At the DFT-PBEsol level, the (10-10) surface of Fe (P6/mmm) (7.8 Å film) (remark: doubtful) shows a density of states within about 0.2 eV of the Fermi level of 1.616 states/eV per atom, a spin polarisation near the Fermi level of -3.56 % and a largest spin moment on one atom of 2.435 μB.

At the DFT-PBEsol level, cubic Cr1 Mn1 V2 (110) (Fm-3m) (4.0 Å film) shows a density of states within about 0.2 eV of the Fermi level of 1.417 states/eV per atom.

At the r2SCAN+D3(BJ)-ATM level, monoclinic Ge1 N1 Sr2 Zn1 (010) (P2_1/m) (9.4 Å film) shows a density of states within about 0.2 eV of the Fermi level of 0.695 states/eV per atom.

At the DFT-PBEsol level, a (110) film of Cu1 Hf1 Sc2 (about 9 Å thick (on the ordered crystal's own axes), with Ag for the outermost Cu) shows a density of states within about 0.2 eV of the Fermi level of 1.200 states/eV per atom.

According to MVS, tetragonal Cu1 Pt1 Sc1 (100) (I4mm) (5.0 Å film) (remark: doubtful) has a density of states within about 0.2 eV of the Fermi level of 0.761 states/eV per atom.

According to DFT-PBEsol, rhombohedral Ba1 In1 Rh2 (10-10) (R-3m) (8.0 Å film) has a density of states within about 0.2 eV of the Fermi level of 0.702 states/eV per atom.

At the hybrid DFT (HSE06) level, tetragonal Ir1 Mg1 Sc2 (110) (P4/mmm) (4.4 Å film) shows a density of states within about 0.2 eV of the Fermi level of 0.795 states/eV per atom.

According to vdW-DF-cx, the (10-10) surface of MgYNi2Si2 (P-3m1) (13.9 Å film) has a density of states within about 0.2 eV of the Fermi level of 0.610 states/eV per atom.

At the DFT-PBEsol level, tetragonal Mg1 Zn1 Zr4 (P4/mmm) shows a density of states within about 0.2 eV of the Fermi level of 1.032 states/eV per atom, a shear modulus (Hill average) of 22.53 GPa, a Young's modulus (Hill average) of 61.43 GPa, an elastic constant C11 of 106.5 GPa, an elastic constant C12 of 42.50 GPa and an elastic constant C13 of 72.95 GPa.

According to DFT (r2SCAN), monoclinic Sc2 Te4 Y1 (001) (C2/m) (19.2 Å film) has a density of states within about 0.2 eV of the Fermi level of 0.518 states/eV per atom.

According to r2SCAN+SOC, Ti3Mo3Ge2Si (P-62m) has a density of states within about 0.2 eV of the Fermi level of 0.752 states/eV per atom.

At the DFT (r2SCAN) level, the (11-20) surface of NiAgF2 (R-3m) (8.7 Å film) (remark: doubtful) shows a density of states within about 0.2 eV of the Fermi level of 0.305 states/eV per atom and a spin polarisation near the Fermi level of -64.38 %.

According to hybrid DFT (HSE06), cubic Ge1 Hf1 (001) (Fm-3m) (21.5 Å film) has a density of states within about 0.2 eV of the Fermi level of 0.159 states/eV per atom.

At the r2SCAN+SOC level, the (110) surface of RhPd5 (P4/mmm) (7.7 Å film) (remark: doubtful) shows a density of states within about 0.2 eV of the Fermi level of 1.900 states/eV per atom.

According to DFT (LDA), cubic Mo3 V1 (110) (Fm-3m) (4.4 Å film) has a density of states within about 0.2 eV of the Fermi level of 1.284 states/eV per atom.

According to DFT (r2SCAN), orthorhombic Ni1 Pt3 (Pmmm) has a density of states within about 0.2 eV of the Fermi level of 1.116 states/eV per atom, a mean Fermi velocity of 3.510 10⁵ m/s, a spin polarisation near the Fermi level of -43.89 % and a largest spin moment on one atom of 1.014 μB.

At the DFT-PBEsol level, orthorhombic Cu1 Ge1 Zr1 (001) (Pnma) (14.6 Å film) shows a density of states within about 0.2 eV of the Fermi level of 0.651 states/eV per atom.

According to SCAN+rVV10, trigonal Cu1 Pd2 Pt3 (P-3m1) has a density of states within about 0.2 eV of the Fermi level of 1.427 states/eV per atom.

At the hybrid DFT (HSE06) level, tetragonal La1 Mg2 Zn2 (I4/mmm) shows a density of states within about 0.2 eV of the Fermi level of 0.657 states/eV per atom.

At the MS-PBEl level, a sheet of orthorhombic Mo1 Ta1 Te4 (Pmn2_1) (2 layers) shows a density of states within about 0.2 eV of the Fermi level of 0.431 states/eV per atom.

At the MS-PBEl level, rhombohedral Ba1 Ca6 (R-3) shows a density of states within about 0.2 eV of the Fermi level of 1.391 states/eV per atom.

According to DFT-PBEsol, tetragonal Pt1 Ru2 Ti3 (101) (P4/mmm) (11.7 Å film) has a density of states within about 0.2 eV of the Fermi level of 0.800 states/eV per atom.

At the vdW-DF3-opt1 level, orthorhombic In1 Rh2 Y2 (010) (Immm) (5.8 Å film) shows a density of states within about 0.2 eV of the Fermi level of 0.783 states/eV per atom.

According to DFT (r2SCAN), a (010) film of Ti2GaGe3 (about 11 Å thick (on the ordered crystal's own axes), with Hf for the outermost Ti) has a density of states within about 0.2 eV of the Fermi level of 0.535 states/eV per atom.